Calculated properties

We ran HSE06 on LaScCu2O2Te2 (P4mm) (on the lattice of LuScCu2O2Te2) and found that its calculated smallest direct gap is 1.953 eV.